Relaxed structures from a DFT study of an O vacancy near the interface of amorphous Al2O3 on amorphous SiO2

They can include metastable forms and reference structures, such as a clean host or a free molecule. Learned potentials proposed many of the starting structures, and made any amorphous part.

A reaction's end (Al52HO147Si35, charge +1), relaxed in r2SCAN:
235
Lattice="11 0 0 0 11 0 0 0 24.3453" pbc="T T T"
Al 2.382 8.395 0.03
Al 5.358 0.991 0.121
Al 2.504 2.898 0.133
O 2.87 6.332 0.182
Si 7.13 7.406 0.23
O 4.188 8.694 0.347
O 1.051 1.942 0.367
Si 8.909 5.146 0.404
O 4.078 2.151 0.503
Al 6.005 4.803 0.568
O 2.371 10.281 0.596
Al 0.869 0.206 0.755
Al 10.526 2.802 0.843
O 7.659 4.342 1.136
O 9.457 1.526 1.185
O 6.072 6.533 1.161
Al 9.855 7.753 1.209
O 8.095 8.299 1.233
O 9.556 6.03 1.644
Al 3.832 10.003 1.595
O 5.139 0.18 1.729
O 1.86 7.979 1.683
O 2.642 3.697 1.764
Al 2.386 6.299 1.914
O 5.444 4.101 2.068
Al 4.178 2.94 2.17
O 10.927 3.541 2.401
O 0.615 10.852 2.507
Al 8.513 1.257 2.566
O 10.517 8.515 2.587
Al 7.419 9.084 2.811
O 7.499 10.827 2.775
Al 5.442 6.764 2.892
Al 1.257 9.179 2.856
Al 7.139 4.099 2.985
Al 10.327 5.141 2.991
O 1.211 5.53 2.977
O 5.814 8.449 2.956
O 7.091 2.263 3.098
Al 5.932 0.85 3.245
Al 1.526 3.668 3.193
O 3.698 6.423 3.154
O 3.068 9.853 3.171
O 4.421 1.98 3.627
O 8.764 4.371 3.697
Al 0.32 0.861 3.921
O 1.659 1.98 3.898
O 6.374 5.608 3.92
O 9.597 1.34 3.978
O 8.395 8.389 4.083
O 10.17 6.26 4.331
Al 10.198 7.989 4.316
O 2.771 4.049 4.441
O 0.97 8.56 4.507
Al 3.021 5.747 4.73
Al 3.866 10.273 4.67
O 5.552 10.811 4.664
Al 3.167 2.324 4.984
Al 9.127 5.183 5.341
Al 9.407 2.358 5.415
O 10.88 3.291 5.42
O 0.246 10.89 5.469
O 3.006 0.522 5.604
O 3.566 8.8 5.625
Al 6.212 5.942 5.739
O 4.394 5.708 5.793
Al 7.881 8.21 5.781
O 8.001 6.387 6.005
Al 1.876 8.33 5.95
O 8.386 3.643 6.083
O 1.98 6.585 6.082
O 7.978 10.028 6.117
Al 6.505 0.021 6.196
O 6.106 7.726 6.181
O 9.838 8.331 6.197
Al 9.697 10.417 6.451
Al 1.603 0.144 6.584
O 6.543 1.665 6.555
O 3.539 2.951 6.702
O 10.302 5.469 6.733
O 9.491 1.223 6.758
Al 4.733 8.533 6.902
Al 10.987 3.915 7.02
O 6.089 4.602 7.017
Al 7.079 3.159 7.118
Al 4.325 4.562 7.237
O 5.607 10.008 7.264
O 1.694 9.501 7.354
Al 9.819 6.926 7.583
O 1.275 1.44 7.716
O 1.554 4.229 7.683
Al 1.839 5.948 7.774
Al 2.514 2.797 8.245
O 10.123 10.466 8.207
Al 10.514 1.296 8.336
O 3.538 5.906 8.302
O 10.148 3.097 8.387
O 0.47 6.951 8.451
O 8.786 8.103 8.568
O 4.018 8.771 8.551
O 8.67 5.677 8.712
O 7.33 3.257 8.932
O 4.239 3.664 9.005
Al 2.436 9.388 9.012
Al 5.708 9.65 9.003
Al 8.931 9.709 9.249
Al 8.939 4.028 9.261
O 7.327 10.411 9.343
Al 7.708 6.974 9.367
O 5.063 0.174 9.723
O 6.235 7.941 9.655
Al 5.83 3.665 9.831
O 1.943 2.712 9.946
O 2.439 10.851 9.983
Al 3.723 5.335 10.085
O 10.841 1.008 10.2
O 1.793 5.428 10.168
Al 0.738 6.85 10.205
O 1.903 8.208 10.31
O 5.655 5.318 10.378
Al 6.682 0.683 10.521
Al 1.591 1.226 10.825
O 8.307 1.257 10.939
O 9.658 4.161 10.852
O 9.487 9.858 10.89
O 7.829 6.706 11.125
O 3.999 6.85 11.123
Al 4.034 10.834 11.115
Si 9.651 0.42 11.229
O 5.973 2.498 11.165
Al 5.832 6.984 11.209
O 10.411 7.184 11.241
Al 1.558 3.947 11.274
Si 2.938 7.978 11.626
O 3.322 4.143 11.73
O 3.729 9.305 11.866
O 5.821 10.958 11.942
O 3.082 0.958 12.097
Si 9.077 7.11 12.057
O 0.95 2.381 12.197
Si 9.156 4.247 12.349
O 7.569 4.124 12.475
O 0.817 4.983 12.533
O 10.165 0.663 12.744
Si 6.412 3.025 12.687
O 2.004 7.369 12.777
O 6.072 7.764 12.764
H 9.346 5.712 12.903
Si 10.814 2.03 13.335
Si 3.661 4.012 13.333
O 8.645 8.051 13.258
O 9.786 3.272 13.423
O 5.272 3.909 13.412
Si 6.124 0.25 13.505
O 6.851 1.721 13.548
Si 1.563 5.982 13.544
Si 3.254 1.064 13.736
Si 7.102 8.389 13.821
O 3.121 2.649 14.043
O 6.992 10.014 14.047
O 2.945 5.265 14.081
O 4.677 0.448 14.2
O 2.131 0.184 14.474
O 0.506 6.414 14.672
O 0.188 1.775 14.868
O 7.014 7.734 15.279
Si 1.064 0.635 15.617
O 0.2 10.399 16.137
Si 10.914 6.54 16.168
O 9.713 5.472 16.405
O 10.307 8.02 16.418
O 1.842 1.294 16.838
Si 6.829 7.867 16.881
O 1.118 6.258 17.186
O 5.354 7.316 17.224
O 7.054 9.447 17.3
Si 10.656 9.36 17.256
O 8.126 1.207 17.6
O 1.694 3.738 17.643
O 7.754 6.754 17.597
Si 8.799 5.54 17.761
O 3.166 8.343 17.913
O 8.162 4.033 17.96
O 9.412 9.989 18.044
Si 1.864 2.225 18.141
Si 7.936 10.612 18.081
Si 1.838 5.243 18.204
O 3.39 5.702 18.223
Si 4.177 7.127 18.281
O 0.689 8.997 18.426
Si 7.983 2.535 18.598
O 3.293 2.018 18.874
O 9.748 6.082 18.961
Si 2.176 9.01 18.996
O 0.735 1.731 19.217
O 6.498 2.298 19.238
O 2.598 10.524 19.265
O 7.269 10.781 19.558
O 1.103 5.258 19.655
O 9.036 2.434 19.849
O 4.685 7.262 19.828
Si 3.316 0.791 19.938
O 4.817 0.398 20.237
Si 6.315 0.961 20.162
Si 10.667 5.747 20.256
O 2.31 8.117 20.341
Si 0.786 1.397 20.824
O 9.726 4.707 21.047
Si 3.64 7.517 21.052
O 2.373 1.232 21.205
Si 9.566 3.14 21.226
O 10.972 0.093 21.293
O 10.99 6.841 21.364
O 0.052 2.603 21.602
O 6.616 1.348 21.671
O 3.354 6.185 21.906
O 4.289 8.62 22.04
O 9.899 8.967 22.133
O 8.541 2.863 22.441
Si 10.099 10.506 22.544
Si 0.007 7.869 22.597
O 8.68 0.248 22.726
Si 7.711 1.527 22.827
O 1.515 8.362 22.907
O 2.487 4.055 23.239
Si 3.423 5.353 23.288
Si 5.05 9.139 23.334
O 5.124 10.711 23.361
O 6.465 8.355 23.492
O 4.956 4.902 23.591
O 8.01 6.22 23.869
O 10.498 7.335 24.039
O 10.82 10.496 23.974
O 6.883 1.735 24.197
O 10.021 4.167 24.216

A reaction's end (Al52HO147Si35, charge +1), relaxed in r2SCAN:
235
Lattice="11 0 0 0 11 0 0 0 24.3453" pbc="T T T"
Al 2.374 8.442 0.031
Al 5.364 1.029 0.114
Al 2.487 2.918 0.125
O 2.869 6.364 0.195
Si 7.115 7.443 0.23
O 1.023 1.97 0.34
O 4.175 8.756 0.334
Si 8.89 5.188 0.412
O 4.072 2.178 0.485
Al 5.983 4.837 0.572
O 2.341 10.326 0.585
Al 0.825 0.237 0.742
Al 10.503 2.833 0.83
O 7.639 4.376 1.13
O 9.453 1.54 1.179
O 6.059 6.567 1.163
Al 9.84 7.784 1.217
O 8.082 8.337 1.229
Al 3.805 10.061 1.585
O 5.131 0.216 1.721
O 9.524 6.068 1.657
O 1.86 8.026 1.685
O 2.627 3.699 1.757
Al 2.374 6.345 1.918
O 5.426 4.125 2.066
Al 4.166 2.956 2.162
O 10.908 3.561 2.395
O 0.592 10.886 2.5
Al 8.505 1.281 2.563
O 10.507 8.547 2.589
Al 7.412 9.111 2.816
O 7.489 10.853 2.776
O 1.194 5.553 2.95
Al 5.434 6.795 2.897
Al 1.242 9.22 2.853
Al 7.127 4.125 2.983
Al 10.314 5.167 2.984
O 5.807 8.477 2.962
O 7.081 2.289 3.089
Al 5.925 0.876 3.245
Al 1.513 3.691 3.179
O 3.688 6.454 3.157
O 3.054 9.904 3.164
O 4.41 2.002 3.622
O 8.752 4.4 3.693
Al 0.306 0.888 3.924
O 1.649 2.003 3.888
O 6.359 5.628 3.92
O 9.583 1.363 3.977
O 8.389 8.403 4.08
O 10.167 6.281 4.33
Al 10.192 8.01 4.316
O 2.758 4.076 4.428
O 0.961 8.586 4.497
Al 3.027 5.767 4.727
Al 3.859 10.305 4.665
O 5.545 10.843 4.669
Al 3.149 2.346 4.973
Al 9.124 5.2 5.34
Al 9.399 2.36 5.428
O 10.88 3.28 5.432
O 0.235 10.909 5.47
O 2.992 0.545 5.603
O 3.554 8.82 5.603
Al 6.208 5.954 5.74
O 4.383 5.734 5.81
Al 7.875 8.223 5.779
Al 1.868 8.354 5.935
O 8 6.4 6.016
O 8.383 3.656 6.079
O 1.973 6.607 6.056
O 6.097 7.739 6.147
O 7.968 10.036 6.12
Al 6.497 0.033 6.21
O 9.836 8.347 6.199
Al 9.688 10.414 6.468
Al 1.592 0.16 6.584
O 6.544 1.674 6.592
O 3.519 2.975 6.686
O 10.318 5.483 6.718
O 9.476 1.22 6.763
Al 4.721 8.533 6.875
Al 10.971 3.917 7.028
O 6.082 4.609 7.004
Al 7.086 3.178 7.133
Al 4.322 4.567 7.242
O 1.679 9.509 7.344
O 5.593 10.001 7.255
Al 9.821 6.921 7.594
O 1.269 1.452 7.721
O 1.532 4.239 7.71
Al 1.819 5.957 7.724
Al 2.514 2.805 8.234
O 10.121 10.479 8.227
Al 10.5 1.308 8.336
O 3.491 5.89 8.318
O 10.13 3.099 8.38
O 0.485 6.945 8.455
O 3.991 8.744 8.524
O 8.829 8.112 8.591
O 8.71 5.68 8.722
O 7.323 3.295 8.941
O 4.234 3.652 8.99
Al 2.416 9.368 9.002
Al 5.703 9.599 8.988
Al 8.951 4.025 9.304
Al 8.953 9.708 9.297
O 7.318 10.342 9.347
Al 7.749 6.986 9.383
O 6.22 7.892 9.604
O 5.049 0.146 9.676
Al 5.816 3.634 9.844
O 1.981 2.704 9.95
O 2.424 10.839 9.964
Al 3.724 5.344 10.086
O 10.849 1.058 10.206
Al 0.69 6.851 10.22
O 1.762 5.43 10.303
O 1.882 8.2 10.333
O 5.611 5.269 10.41
Al 6.661 0.644 10.47
Al 1.591 1.217 10.805
O 8.274 1.296 10.783
O 9.705 4.088 10.876
O 9.507 9.94 10.927
O 5.933 2.426 11.148
O 7.777 6.691 11.109
O 4.008 6.863 11.088
Al 4.03 10.835 11.077
Si 9.61 0.514 11.197
Al 5.866 6.94 11.199
Al 1.616 3.906 11.273
O 10.373 7.126 11.268
Si 2.964 7.985 11.603
O 3.343 4.137 11.778
O 3.722 9.324 11.852
O 5.817 10.896 11.894
O 3.073 0.967 12.062
O 0.95 2.424 12.199
Si 9.069 6.78 12.153
Si 9.125 4.475 12.342
O 7.62 3.947 12.46
O 9.987 0.88 12.732
Si 6.45 2.896 12.665
O 0.996 4.978 12.759
O 2.114 7.384 12.838
O 6.021 7.668 12.791
Si 10.766 2.157 13.322
H 0.265 4.542 13.273
O 8.618 7.853 13.282
O 9.988 3.592 13.442
O 5.34 3.788 13.43
Si 3.75 3.965 13.358
Si 6.111 0.136 13.467
O 6.872 1.587 13.52
Si 3.242 1.041 13.704
Si 1.82 6.078 13.726
Si 7.106 8.264 13.815
O 3.126 2.628 14.048
O 6.972 9.901 14.007
O 4.652 0.381 14.146
O 3.167 5.277 14.147
O 2.068 0.191 14.405
O 0.161 1.839 14.84
O 0.744 6.406 14.843
O 6.975 7.682 15.309
Si 1.033 0.677 15.564
O 0.13 10.484 16.121
Si 0.016 6.556 16.288
O 9.809 5.488 16.441
O 10.418 8.043 16.448
O 1.89 1.317 16.746
Si 6.843 7.817 16.91
O 5.405 7.19 17.296
O 7.043 9.404 17.337
Si 10.678 9.42 17.26
O 1.146 6.261 17.378
O 8.151 1.174 17.599
O 7.837 6.751 17.611
O 1.615 3.695 17.701
Si 8.858 5.518 17.777
O 8.22 4.008 17.918
O 3.146 8.159 17.854
Si 1.844 2.159 18.11
O 9.403 9.95 18.069
Si 7.928 10.585 18.098
Si 1.849 5.166 18.325
O 3.422 5.567 18.317
Si 4.195 7.007 18.314
O 0.763 9.148 18.403
Si 8.02 2.521 18.575
O 3.256 2.008 18.887
Si 2.261 8.983 18.916
O 9.782 6.007 19.02
O 0.718 1.508 19.105
O 2.897 10.439 19.061
O 6.525 2.319 19.197
O 7.255 10.796 19.568
O 9.06 2.431 19.84
O 1.121 5.162 19.775
Si 3.351 0.731 19.888
O 4.672 7.247 19.856
Si 6.349 1.019 20.171
O 4.846 0.509 20.336
Si 10.675 5.676 20.336
O 2.314 8.166 20.316
Si 0.75 1.286 20.734
O 2.304 0.973 21.121
O 9.702 4.663 21.136
Si 3.623 7.554 21.063
Si 9.659 3.075 21.219
O 10.758 0.153 21.291
O 0.213 2.643 21.41
O 0.017 6.786 21.419
O 6.718 1.473 21.645
O 3.324 6.232 21.925
O 4.282 8.671 22.026
O 9.909 8.918 22.12
O 8.819 2.623 22.517
Si 0.028 7.853 22.616
Si 10.005 10.457 22.563
O 8.518 0.035 22.82
Si 7.755 1.455 22.864
O 1.528 8.381 22.897
O 2.477 4.086 23.241
Si 3.41 5.387 23.296
Si 5.046 9.186 23.321
O 5.151 10.758 23.338
O 6.446 8.379 23.485
O 4.946 4.938 23.586
O 8.006 6.264 23.869
O 10.79 10.504 23.957
O 10.53 7.354 24.072
O 6.895 1.765 24.196
O 10.005 4.216 24.225

A reaction's end (Al52HO147Si35, charge +1), relaxed in HSE06:
235
Lattice="11 0 0 0 11 0 0 0 24.3453" pbc="T T T"
Al 2.366 8.405 0.043
Al 5.361 1 0.116
Al 2.501 2.898 0.144
O 2.869 6.333 0.2
Si 7.12 7.411 0.253
O 1.043 1.95 0.376
Si 8.893 5.148 0.419
O 4.167 8.716 0.352
O 4.079 2.155 0.507
Al 5.994 4.815 0.585
O 2.338 10.286 0.608
Al 0.837 0.217 0.766
Al 10.518 2.805 0.858
O 9.474 1.515 1.214
O 7.644 4.352 1.153
O 6.061 6.54 1.18
Al 9.848 7.752 1.218
O 8.09 8.296 1.252
O 9.557 6.028 1.647
Al 3.808 10.031 1.589
O 5.133 0.19 1.727
O 1.858 7.984 1.695
O 2.64 3.685 1.774
Al 2.387 6.309 1.928
O 5.437 4.1 2.079
Al 4.176 2.936 2.176
O 10.925 3.546 2.41
O 0.605 10.859 2.522
Al 8.51 1.256 2.582
O 10.519 8.513 2.59
Al 7.418 9.086 2.827
O 7.491 10.829 2.783
Al 5.441 6.764 2.911
Al 1.253 9.188 2.861
Al 7.132 4.101 2.994
Al 10.325 5.141 2.997
O 1.212 5.529 2.978
O 5.824 8.44 2.982
O 7.087 2.263 3.099
Al 5.927 0.852 3.246
Al 1.526 3.673 3.198
O 3.696 6.427 3.168
O 3.065 9.87 3.172
O 4.413 1.978 3.631
O 8.758 4.375 3.702
Al 0.313 0.87 3.933
O 1.649 1.99 3.913
O 6.367 5.602 3.929
O 9.589 1.341 3.995
O 8.405 8.401 4.092
O 10.168 6.262 4.332
Al 10.2 7.99 4.321
O 2.77 4.052 4.445
O 0.968 8.568 4.512
Al 3.026 5.747 4.74
Al 3.862 10.289 4.669
O 5.548 10.822 4.67
Al 3.158 2.329 4.988
Al 9.127 5.186 5.344
Al 9.403 2.366 5.424
O 10.867 3.304 5.422
O 0.243 10.894 5.478
O 2.998 0.53 5.607
O 3.568 8.816 5.624
Al 6.212 5.944 5.745
O 4.395 5.713 5.802
Al 7.889 8.211 5.786
Al 1.883 8.339 5.95
O 7.998 6.388 6.003
O 8.386 3.649 6.091
O 1.988 6.596 6.085
O 7.98 10.03 6.119
Al 6.51 0.024 6.198
O 6.111 7.729 6.187
O 9.835 8.328 6.202
Al 9.694 10.428 6.453
Al 1.599 0.147 6.589
O 6.558 1.665 6.555
O 3.532 2.957 6.707
O 10.301 5.477 6.733
O 9.493 1.23 6.761
Al 4.74 8.546 6.894
Al 10.973 3.919 7.024
O 6.083 4.598 7.011
Al 7.077 3.163 7.119
Al 4.324 4.562 7.242
O 5.615 10.014 7.268
O 1.703 9.506 7.357
Al 9.821 6.928 7.587
O 1.272 1.444 7.717
O 1.542 4.232 7.682
Al 1.835 5.947 7.771
Al 2.504 2.806 8.242
O 10.117 10.475 8.205
Al 10.513 1.302 8.334
O 3.529 5.897 8.301
O 10.14 3.101 8.39
O 0.472 6.944 8.458
O 4.026 8.77 8.542
O 8.793 8.105 8.572
O 8.672 5.684 8.709
O 7.325 3.268 8.929
O 4.243 3.668 9.008
Al 2.448 9.386 9.012
Al 5.713 9.641 9.004
Al 8.934 9.711 9.248
Al 8.931 4.036 9.257
Al 7.717 6.979 9.37
O 7.327 10.395 9.354
O 5.071 0.161 9.73
O 6.239 7.932 9.652
Al 5.83 3.664 9.836
O 1.952 2.711 9.946
O 2.445 10.848 9.982
Al 3.724 5.33 10.078
O 10.846 1.009 10.192
O 1.798 5.424 10.174
Al 0.742 6.844 10.212
O 1.909 8.203 10.305
O 5.655 5.315 10.378
Al 6.684 0.667 10.528
Al 1.596 1.224 10.818
O 8.31 1.241 10.926
O 9.629 4.165 10.852
O 9.502 9.858 10.881
O 7.834 6.702 11.123
O 4.003 6.846 11.111
Al 4.034 10.827 11.115
Si 9.658 0.418 11.217
O 5.987 2.498 11.168
Al 5.832 6.977 11.2
O 10.413 7.175 11.248
Al 1.575 3.943 11.279
Si 2.944 7.969 11.617
O 3.332 4.138 11.733
O 3.732 9.296 11.854
O 5.815 10.958 11.947
O 3.081 0.946 12.096
Si 9.078 7.101 12.058
O 0.955 2.376 12.188
Si 9.15 4.244 12.352
O 7.57 4.116 12.507
O 0.832 4.976 12.534
O 10.168 0.665 12.73
Si 6.415 3.014 12.696
O 2.016 7.358 12.77
O 6.071 7.752 12.754
H 9.348 5.708 12.914
Si 10.818 2.027 13.322
Si 3.667 4.004 13.335
O 8.636 8.035 13.259
O 9.799 3.272 13.413
O 5.274 3.893 13.419
Si 6.119 0.241 13.508
Si 1.577 5.976 13.541
O 6.848 1.708 13.552
Si 3.256 1.057 13.732
Si 7.092 8.376 13.814
O 3.123 2.64 14.035
O 6.982 9.999 14.038
O 2.955 5.256 14.08
O 4.675 0.441 14.202
O 2.134 0.177 14.469
O 0.526 6.412 14.67
O 0.187 1.761 14.852
O 6.984 7.725 15.27
Si 1.069 0.634 15.607
O 0.219 10.398 16.142
Si 10.933 6.539 16.163
O 9.73 5.476 16.397
O 10.336 8.02 16.413
O 1.848 1.313 16.813
Si 6.825 7.86 16.873
O 1.133 6.252 17.18
O 5.359 7.311 17.245
O 7.065 9.438 17.282
Si 10.672 9.358 17.254
O 8.129 1.2 17.575
O 7.759 6.746 17.569
O 1.688 3.74 17.657
Si 8.803 5.535 17.741
O 8.167 4.028 17.924
O 3.169 8.326 17.924
O 9.418 9.987 18.024
Si 1.867 2.223 18.127
Si 7.942 10.607 18.057
Si 1.839 5.244 18.209
O 3.392 5.692 18.234
Si 4.18 7.114 18.296
O 0.698 9.001 18.429
Si 7.988 2.533 18.565
O 3.296 2.018 18.853
O 9.735 6.077 18.952
Si 2.186 9.008 18.999
O 0.745 1.706 19.194
O 6.508 2.297 19.209
O 2.614 10.522 19.245
O 7.268 10.78 19.527
O 1.093 5.279 19.651
O 9.044 2.442 19.811
O 4.683 7.246 19.843
Si 3.321 0.793 19.915
Si 6.32 0.962 20.13
O 4.823 0.407 20.21
Si 10.653 5.754 20.25
O 2.323 8.132 20.353
Si 0.793 1.397 20.802
O 9.716 4.706 21.032
Si 3.644 7.516 21.065
O 2.377 1.23 21.18
Si 9.571 3.138 21.191
O 10.972 0.111 21.297
O 10.969 6.84 21.366
O 6.621 1.34 21.639
O 0.064 2.619 21.552
O 3.353 6.191 21.925
O 4.301 8.614 22.049
O 9.909 8.976 22.119
O 8.557 2.839 22.406
Si 10.098 10.512 22.538
Si 10.994 7.867 22.6
O 8.672 0.235 22.716
Si 7.711 1.518 22.797
O 1.502 8.346 22.923
O 2.49 4.059 23.256
Si 3.421 5.359 23.305
Si 5.042 9.146 23.346
O 5.111 10.717 23.367
O 6.455 8.368 23.525
O 4.952 4.911 23.607
O 7.99 6.221 23.89
O 10.466 7.347 24.038
O 10.812 10.507 23.968
O 6.884 1.734 24.164
O 9.987 4.155 24.231

A reaction's end (Al52HO147Si35, charge +1), relaxed in HSE06:
235
Lattice="11 0 0 0 11 0 0 0 24.3453" pbc="T T T"
Al 2.364 8.429 0.044
Al 5.359 1.016 0.119
Al 2.494 2.91 0.14
O 2.868 6.348 0.204
Si 7.112 7.425 0.249
O 1.032 1.965 0.368
Si 8.885 5.166 0.418
O 4.164 8.741 0.357
O 4.073 2.167 0.502
Al 5.985 4.828 0.585
O 2.33 10.306 0.605
Al 0.824 0.233 0.762
Al 10.509 2.82 0.855
O 7.636 4.366 1.147
O 9.468 1.526 1.209
O 6.055 6.553 1.178
Al 9.836 7.768 1.22
O 8.08 8.314 1.247
O 9.545 6.046 1.647
Al 3.799 10.054 1.592
O 5.128 0.207 1.729
O 1.855 8.005 1.695
O 2.634 3.692 1.769
Al 2.381 6.329 1.927
O 5.431 4.109 2.076
Al 4.169 2.945 2.174
O 10.916 3.559 2.407
O 0.595 10.875 2.518
Al 8.506 1.267 2.58
O 10.509 8.531 2.589
Al 7.412 9.099 2.828
O 7.486 10.842 2.783
Al 5.438 6.78 2.91
Al 1.242 9.207 2.857
Al 7.127 4.112 2.991
Al 10.318 5.157 2.991
O 1.205 5.541 2.967
O 5.817 8.457 2.978
O 7.083 2.275 3.097
Al 1.519 3.685 3.19
O 3.693 6.441 3.164
O 3.056 9.892 3.172
Al 5.924 0.865 3.25
O 4.408 1.988 3.63
O 8.752 4.392 3.697
Al 0.307 0.881 3.937
O 1.645 2 3.902
O 6.358 5.611 3.927
O 9.584 1.351 3.991
O 8.398 8.405 4.089
O 10.163 6.274 4.327
Al 10.192 8.002 4.32
O 2.767 4.064 4.434
O 0.958 8.582 4.504
Al 3.03 5.756 4.73
Al 3.857 10.305 4.67
O 5.543 10.838 4.676
Al 3.147 2.337 4.98
Al 9.124 5.194 5.341
Al 9.4 2.358 5.433
O 10.873 3.284 5.434
O 0.236 10.901 5.48
O 2.987 0.541 5.608
O 3.558 8.823 5.611
Al 6.208 5.947 5.742
O 4.384 5.729 5.813
Al 7.883 8.214 5.784
Al 1.874 8.352 5.937
O 7.997 6.392 6.012
O 8.386 3.651 6.085
O 1.979 6.605 6.056
O 7.972 10.027 6.124
Al 6.503 0.025 6.212
O 6.103 7.732 6.155
O 9.833 8.336 6.203
Al 9.687 10.414 6.471
Al 1.591 0.153 6.593
O 6.558 1.664 6.587
O 3.516 2.97 6.694
O 10.319 5.482 6.716
O 9.481 1.218 6.764
Al 4.73 8.535 6.875
Al 10.96 3.914 7.03
O 6.077 4.595 6.993
Al 7.083 3.17 7.129
Al 4.321 4.56 7.242
O 5.603 9.997 7.263
O 1.688 9.504 7.351
Al 9.824 6.914 7.598
O 1.268 1.448 7.724
O 1.522 4.231 7.709
Al 1.815 5.947 7.718
Al 2.507 2.805 8.233
O 10.114 10.481 8.226
Al 10.5 1.306 8.333
O 3.485 5.879 8.309
O 10.123 3.095 8.38
O 0.488 6.928 8.459
O 4.002 8.739 8.522
O 8.841 8.106 8.596
O 8.711 5.679 8.715
O 7.315 3.295 8.932
O 4.237 3.655 8.993
Al 2.43 9.361 9.005
Al 5.708 9.586 8.994
Al 8.939 4.023 9.295
Al 8.957 9.703 9.298
Al 7.759 6.984 9.384
O 7.318 10.32 9.364
O 6.227 7.877 9.597
O 5.057 0.132 9.686
Al 5.817 3.629 9.848
O 1.998 2.693 9.951
O 2.432 10.83 9.967
Al 3.732 5.337 10.07
O 10.856 1.053 10.198
Al 0.699 6.835 10.222
O 1.775 5.415 10.302
O 1.889 8.187 10.328
O 5.615 5.264 10.404
Al 6.664 0.627 10.479
Al 1.595 1.208 10.802
O 8.278 1.277 10.765
O 9.66 4.075 10.873
O 9.524 9.937 10.92
O 7.784 6.68 11.104
O 4.014 6.851 11.074
Al 4.031 10.826 11.082
Si 9.617 0.509 11.184
O 5.953 2.431 11.157
Al 5.871 6.93 11.185
Al 1.644 3.894 11.276
O 10.38 7.108 11.267
Si 2.974 7.971 11.593
O 3.357 4.127 11.788
O 3.73 9.307 11.837
O 5.809 10.902 11.901
O 3.066 0.942 12.075
Si 9.073 6.769 12.148
O 0.956 2.415 12.19
Si 9.12 4.467 12.345
O 7.621 3.944 12.518
O 9.986 0.882 12.715
Si 6.452 2.891 12.682
O 1.009 4.967 12.751
O 2.129 7.369 12.828
O 6.024 7.665 12.768
Si 10.769 2.151 13.308
H 0.272 4.533 13.252
O 8.614 7.84 13.274
O 10.008 3.591 13.429
O 5.338 3.775 13.446
Si 3.752 3.956 13.367
Si 6.109 0.13 13.473
O 6.869 1.578 13.53
Si 3.247 1.03 13.714
Si 1.824 6.069 13.717
Si 7.102 8.256 13.795
O 3.131 2.616 14.049
O 6.974 9.892 13.99
O 4.655 0.371 14.155
O 3.162 5.265 14.153
O 2.085 0.19 14.438
O 0.15 1.815 14.822
O 0.736 6.409 14.816
O 6.946 7.676 15.284
Si 1.028 0.678 15.572
O 0.16 10.463 16.126
Si 0.007 6.564 16.258
O 9.813 5.484 16.42
O 10.392 8.043 16.411
O 1.835 1.354 16.763
Si 6.84 7.829 16.881
Si 10.679 9.399 17.247
O 1.152 6.302 17.338
O 5.399 7.245 17.302
O 7.069 9.414 17.289
O 8.148 1.184 17.573
O 7.819 6.741 17.564
O 1.67 3.754 17.674
Si 8.849 5.523 17.745
O 8.213 4.014 17.898
O 3.192 8.274 17.912
O 9.415 9.967 18.044
Si 1.857 2.223 18.105
Si 7.939 10.592 18.06
Si 1.855 5.226 18.302
O 3.415 5.653 18.317
Si 4.204 7.079 18.336
O 0.737 9.066 18.397
Si 8.013 2.526 18.552
O 3.287 2.024 18.83
O 9.768 6.045 18.975
Si 2.221 9.005 18.967
O 0.74 1.661 19.154
O 6.527 2.31 19.186
O 2.699 10.507 19.182
O 7.26 10.786 19.524
O 1.102 5.212 19.738
O 9.054 2.443 19.812
Si 3.332 0.794 19.887
O 4.692 7.264 19.879
Si 6.334 0.987 20.125
O 4.833 0.455 20.224
Si 10.656 5.724 20.294
O 2.319 8.145 20.337
Si 0.784 1.386 20.77
O 2.362 1.186 21.145
O 9.682 4.704 21.071
Si 3.63 7.539 21.08
Si 9.59 3.126 21.195
O 10.914 0.143 21.288
O 10.979 6.823 21.392
O 0.112 2.652 21.497
O 6.648 1.382 21.626
O 3.338 6.212 21.934
O 4.274 8.647 22.059
O 9.923 8.971 22.103
O 8.633 2.773 22.436
Si 10.076 10.506 22.535
Si 0.003 7.872 22.606
O 8.623 0.169 22.738
Si 7.719 1.495 22.808
O 1.51 8.357 22.919
O 2.484 4.074 23.256
Si 3.414 5.374 23.309
Si 5.036 9.167 23.349
O 5.12 10.737 23.363
O 6.442 8.374 23.517
O 4.947 4.926 23.604
O 7.988 6.24 23.887
O 10.473 7.369 24.047
O 10.809 10.521 23.954
O 6.884 1.741 24.165
O 9.984 4.177 24.233
